Calculated properties

When a surface O atom (bonded to 2 Si, and to Al of the adsorbate; 1.5 Å below the adsorbate-free surface's top heavy atom) beside intact adsorbed AlMe2Cl on α-cristobalite SiO2(101) with a surface Si–CH3 density of 4.9 nm⁻² (coverage 0.61 × 10¹⁴ cm⁻²) is calculated with PBEsol ΔSCF on r²SCAN+rVV10 geometries (remark: its lab check passed, but had no case like this), the O 1s core ionization energy (relative to the vacuum level of the surface with no adsorbate, calibrated using one experimental peak) is 537.78 eV and the XPS chemical shift of O 1s from the substrate component is 0.98 eV.
When an O atom (bonded to H and C, and to W of the surface) of intact adsorbed HCOOH on clean W(110) (coverage 0.88 × 10¹⁴ cm⁻²) is calculated with r²SCAN ΔSCF on r²SCAN+rVV10 geometries (remark: its lab check passed, but had no case like this), the O 1s core-electron binding energy (CEBE) from EF on a scale anchored to one measured line is 533.36 eV.
When an O atom (bonded to N, and to Mo of the surface) of intact adsorbed N2O on Mo(110) with one threefold-site O atom per two top-layer Mo atoms (2×1 periodicity) (coverage 0.89 × 10¹⁴ cm⁻²) is calculated with r²SCAN ΔSCF on r²SCAN+rVV10 geometries (remark: at best metastable, as a reacted form is lower), the O 1s core-electron binding energy (CEBE) from EF on a scale anchored to one measured line is 530.85 eV.
When a surface O atom (bonded to 3 Hf, and to Ti of the adsorbate; 1.2 Å below the adsorbate-free surface's top heavy atom) beside the adsorbed product of the step O-H* + TiCl4 → O-TiCl3* + HCl on hydroxylated (-111) surface of monoclinic HfO2 with 2.3 terminal and 2.3 bridging OH groups per nm² (coverage 0.76 × 10¹⁴ cm⁻²) is calculated with HSE06 ΔSCF on r²SCAN+rVV10 geometries (remark: its lab check passed, but had no case like this; the product may have lower forms), the O 1s core ionization energy (relative to the vacuum level of the surface with no adsorbate, calibrated using one experimental peak) is 535.36 eV and the XPS chemical shift of O 1s from the substrate component is 0.16 eV.